Q: What does r2SCAN+U+rVV10 give for the (0001) surface of K3Mo2Br9 (P63/m) (ending in K over 3 Br)?
A: The scalar surface stress ½ Tr f (positive if tensile) is 0.0 N/m.

Q: What does DFT-r2SCAN give for the (0001) PrCuIn surface (P$\bar{6}$2m) (terminated by Pr$_{3}$Cu over Cu$_{2}$In$_{3}$)?
A: The work function is 2.8 eV.

Task: estimate the DFT-r2SCAN result for the (01$\bar{1}$1) Ba$_{3}$Y$_{2}$WO$_{9}$ surface (P$\bar{3}$m1) (terminated by O over Ba, from the bulk band edges).
Answer: ionization potential 4.3 eV

Q: What does r2SCAN with HSE06 band edges give for an oxygen-site vacancy in Ca$_{4}$AsPO (I4mm) (remark: further charges may be stable)?
A: The transition level ε(+2/+1) measured from the VBM is 0.08 eV, the transition level ε(+2/+1) measured down from the CBM is 1.95 eV, the transition level ε(+1/0) measured from the VBM is 1.42 eV and the transition level ε(+1/0) measured down from the CBM is 0.61 eV.

Q: What does r2SCAN+rVV10 with HSE06 band edges give for Al on In's site in In2AlSb3 (I-4m2) (in the growth that favours it most)?
A: The defect formation energy with E$_{F}$ halfway between the VBM and CBM is 0.06 eV.

Q: What does r2SCAN with HSE06 band edges give for an aluminum-site vacancy in AgAl$_{3}$As$_{2}$Se$_{2}$ (P$\bar{4}$m2) (Wyckoff position 2f (0.5, 0.5, 0.26))?
A: The transition level ε(+2/+1) measured from the VBM is 0.03 eV, the transition level ε(+2/+1) measured down from the CBM is 2.04 eV, the transition level ε(+1/−1) measured from the VBM is 0.52 eV, the transition level ε(+1/−1) measured down from the CBM is 1.54 eV, the transition level ε(−1/−2) measured from the VBM is 0.88 eV and the transition level ε(−1/−2) measured down from the CBM is 1.18 eV.

Task: estimate the DFT-r2SCAN result for the (001) face of calcium wolframate (CaWO$_{4}$) (P2/c) (terminated by O over O, from the bulk band edges).
Answer: ionization potential 7.8 eV

Task: estimate the r2SCAN+rVV10 result for the (201) La$_{4}$PSe$_{3}$ surface (Cmmm) (terminated by La over La$_{2}$PSe$_{3}$).
Answer: scalar surface stress ½ Tr f (positive if tensile) 1.1 N/m